When the Va_N-Al_Si complex in β-silicon nitride (N sublattice position coordinated by 3 Si atoms, mean separation 1.73 Å, total spin magnetization 1 μB (charge state +1), 0 μB (charge state 0)) is calculated with DD-r2SCAN (remark: one charge is never the lowest (negative U); from an extrapolated curve; such values missed their lab check), the structural relaxation energy of the q = +1 state from the atomic positions of the q = 0 state is 1.46 eV and the SHR in charge state +1, from the geometry of charge state 0 is 40.
When Mg on Hf's site next to a vacancy of O in HfZrO4 (Pc) (on the O site with 2 Hf + 1 Zr neighbours at a mean 2.11 Å, net spin 0 μB at charge 0 and 1 μB at charge -1) is calculated with HSE06 hybrid DFT (remark: such values missed their lab check), the structural relaxation energy of the q = 0 state from the atomic positions of the q = -1 state is 1.16 eV, the SHR in charge state 0, from the geometry of charge state -1 is 33, the effective phonon energy at charge 0, 0/-1 configuration coordinate is 29 meV, the structural relaxation energy of the q = -1 state from the atomic positions of the q = 0 state is 1.06 eV, the SHR in charge state -1, from the geometry of charge state 0 is 30 and the effective phonon energy at charge -1, 0/-1 configuration coordinate is 29 meV.